Computed values

When a substitutional antimony impurity (SbC) in carbon in Fd-3m (+1 charge state, excluding phonon scattering by free carriers) is calculated with r²SCAN + T-matrix and Boltzmann transport (remark: this method missed its lab check on dopants that give free carriers), the defect concentration nd that lowers κL by 10% at room temperature is 1.1e+18 per cm³ and the defect concentration nd that lowers κL by 50% at room temperature is 1.7e+19 per cm³.
When a boron substitutional on magnesium (BMg) in rock-salt magnesium oxide (defect charge +1, B in a relaxed off-site position, scattering by free carriers excluded) is calculated with PBEsol (partly with r²SCAN force constants) + T-matrix and Boltzmann transport (remark: the same calculation in r2SCAN missed its lab check on dopants that give free carriers; the defect's scattering is probably a little low), the defect concentration nd that lowers κL by 10% at room temperature is 2.8e+19 per cm³ and the defect concentration nd that lowers κL by 50% at room temperature is 4.5e+20 per cm³.
When a beryllium substitutional on zinc (BeZn) in indium gallium zinc oxide in R3m (ordered model, q = 0, orientational average) is calculated with HSE06 (partly with r²SCAN force constants) + T-matrix and Boltzmann transport (remark: the same calculation in r2SCAN missed its lab check; the real, disordered material conducts heat much less well), the defect concentration nd that lowers κL by 10% at room temperature is 1.1e+20 per cm³.
When a carbon substitutional on boron (CB) in boron nitride in F-43m (defect charge -1, C in a relaxed off-site position, scattering by free carriers excluded) is calculated with PBEsol (partly with r²SCAN force constants) + T-matrix and Boltzmann transport (remark: the same calculation in r2SCAN missed its lab check on dopants that give free carriers; the defect's scattering is probably a little low), the defect concentration nd that lowers κL by 10% at room temperature is 8.4e+18 per cm³ and the defect concentration nd that lowers κL by 50% at room temperature is 1.2e+20 per cm³.
We ran HSE06 (partly with r²SCAN force constants) + T-matrix and Boltzmann transport on Be on Al's site in zinc-blende AlAs in F-43m (charge -1, no free-carrier scattering) (remark: the same calculation in r2SCAN missed its lab check on dopants that give free carriers; the defect's scattering is probably a little low) and found that its defect concentration nd that lowers κL by 10% at room temperature is 2.8e+19 per cm³ and its defect concentration nd that lowers κL by 50% at room temperature is 4.8e+20 per cm³.
We ran HSE06 (partly with r²SCAN force constants) + T-matrix and Boltzmann transport on an antimony substitutional on gallium (SbGa) in zinc-blende gallium phosphide in F-43m (+2 charge state, excluding phonon scattering by free carriers) (remark: the same calculation in r2SCAN missed its lab check on dopants that give free carriers; the defect's scattering is probably a little low) and found that its defect concentration nd that lowers κL by 10% at room temperature is 1e+19 per cm³ and its defect concentration nd that lowers κL by 50% at room temperature is 1.4e+20 per cm³.
When As on In's site in zinc-blende InP in F-43m (charge +2, no free-carrier scattering) is calculated with HSE06 (partly with r²SCAN force constants) + T-matrix and Boltzmann transport (remark: the same calculation in r2SCAN missed its lab check on dopants that give free carriers; the defect's scattering is probably a little low), the defect concentration nd that lowers κL by 10% at room temperature is 6.5e+18 per cm³ and the defect concentration nd that lowers κL by 50% at room temperature is 1e+20 per cm³.
We ran HSE06 (partly with r²SCAN force constants) + T-matrix and Boltzmann transport on a carbon substitutional on gallium (CGa) in zinc-blende gallium arsenide (-1 charge state, excluding phonon scattering by free carriers) (remark: the same calculation in r2SCAN missed its lab check on dopants that give free carriers; the defect's scattering is probably a little low; from a small supercell, whose images affect the defect strongly; the force constants are rough) and found that its defect concentration nd that lowers κL by 10% at room temperature is 7.4e+18 per cm³ and its defect concentration nd that lowers κL by 50% at room temperature is 9.6e+19 per cm³.
When a platinum substitutional on carbon (PtC) in 4H-silicon carbide in P6_3mc (4H polytype, C(k) site, charge state 0, orientation-averaged) is calculated with PBEsol (partly with r²SCAN force constants) + T-matrix and Boltzmann transport (remark: the same calculation in r2SCAN missed its lab check; from a small supercell, whose images affect the defect strongly), the defect concentration nd that lowers κL by 10% at room temperature is 1.1e+18 per cm³ and the defect concentration nd that lowers κL by 50% at room temperature is 2.1e+19 per cm³.
When a nickel substitutional on aluminum (NiAl) in α-alumina in R-3c (direction-averaged, defect charge +1, carrier-phonon scattering not included) is calculated with HSE06 (partly with r²SCAN force constants) + T-matrix and Boltzmann transport (remark: the same calculation in r2SCAN missed its lab check on dopants that give free carriers; the defect's scattering is probably a little low), the defect concentration nd that lowers κL by 10% at room temperature is 1.2e+20 per cm³.
We ran HSE06 (partly with r²SCAN force constants) + T-matrix and Boltzmann transport on an arsenic substitutional on nitrogen (AsN) in hexagonal gallium nitride (q = +1, S = 1/2, no electron-phonon scattering, orientational average) (remark: the same calculation in r2SCAN missed its lab check on dopants that give free carriers; the defect's scattering is probably a little low; leaves out scattering by the defect's spin or reorientation; rough, as its electronic state depends on the k-points) and found that its defect concentration nd that lowers κL by 10% at room temperature is 2.5e+18 per cm³ and its defect concentration nd that lowers κL by 50% at room temperature is 3.7e+19 per cm³.
When a substitutional sulfur impurity (SGe) in diamond-cubic germanium (charge state +1, 1 unpaired electron, free-carrier scattering neglected) is calculated with r²SCAN + T-matrix and Boltzmann transport (remark: this method missed its lab check on dopants that give free carriers; leaves out scattering by the defect's spin or reorientation; sensitive to a small gap between the defect's levels), the defect concentration nd that lowers κL by 10% at room temperature is 6.7e+18 per cm³ and the defect concentration nd that lowers κL by 50% at room temperature is 1.1e+20 per cm³.
When a vacancy on O's site in bixbyite In2O3 in Ia-3 (neutral) is calculated with PBEsol (partly with r²SCAN force constants) + T-matrix and Boltzmann transport (remark: the same calculation in r2SCAN missed its lab check; a lower structure may have been missed; this charge state may not be the stable one), the defect concentration nd that lowers κL by 10% at room temperature is 1.7e+19 per cm³ and the defect concentration nd that lowers κL by 50% at room temperature is 3.8e+20 per cm³.
When Ni on Zn's site in wurtzite ZnO in P63mc (charge +1, 3 unpaired electrons, no free-carrier scattering, averaged over directions) is calculated with r²SCAN + T-matrix and Boltzmann transport (remark: this method missed its lab check on dopants that give free carriers; the defect's scattering is probably a little low; leaves out scattering by the defect's spin or reorientation), the defect concentration nd that lowers κL by 10% at room temperature is 1.3e+20 per cm³.
When gallium vacancies in monoclinic gallium oxide (direction-averaged, octahedral Ga position, defect charge -3, carrier scattering of phonons omitted) is calculated with PBEsol (partly with r²SCAN force constants) + T-matrix and Boltzmann transport (remark: the same calculation in r2SCAN missed its lab check on dopants that give free carriers; the defect's scattering is probably a little low; a lower structure may have been missed; this charge state may not be the stable one), the defect concentration nd that lowers κL by 10% at room temperature is 2.7e+19 per cm³ and the defect concentration nd that lowers κL by 50% at room temperature is 4e+20 per cm³.
We ran HSE06 (partly with r²SCAN force constants) + T-matrix and Boltzmann transport on a carbon substitutional on hafnium (CHf) in m-hafnium oxide (defect charge -4, off-center C resembling an interstitial next to a vacancy, scattering by free carriers excluded, mean over crystal directions) (remark: the same calculation in r2SCAN missed its lab check on dopants that give free carriers; the defect's scattering is probably a little low; the host's anharmonic force constants fit less well than usual) and found that its defect concentration nd that lowers κL by 10% at room temperature is 1.7e+19 per cm³ and its defect concentration nd that lowers κL by 50% at room temperature is 2.3e+20 per cm³.
We ran HSE06 (partly with r²SCAN force constants) + T-matrix and Boltzmann transport on Si on In's site in zinc-blende InAs in F-43m (charge +1, no free-carrier scattering) (remark: the same calculation in r2SCAN missed its lab check on dopants that give free carriers; the defect's scattering is probably a little low) and found that its defect concentration nd that lowers κL by 10% at room temperature is 2.2e+19 per cm³ and its defect concentration nd that lowers κL by 50% at room temperature is 3.4e+20 per cm³.
When an iridium substitutional on aluminum (IrAl) in 2H-aluminum nitride (direction-averaged, defect charge +2, carrier-phonon scattering not included) is calculated with r²SCAN + T-matrix and Boltzmann transport (remark: this method missed its lab check on dopants that give free carriers; the defect's scattering is probably a little low), the defect concentration nd that lowers κL by 10% at room temperature is 1.3e+18 per cm³ and the defect concentration nd that lowers κL by 50% at room temperature is 3e+19 per cm³.
We ran r²SCAN + T-matrix and Boltzmann transport on Mg on B's site in zinc-blende BP in F-43m (charge -1, no free-carrier scattering) (remark: this method missed its lab check on dopants that give free carriers) and found that its defect concentration nd that lowers κL by 10% at room temperature is 1.8e+18 per cm³ and its defect concentration nd that lowers κL by 50% at room temperature is 3.8e+19 per cm³.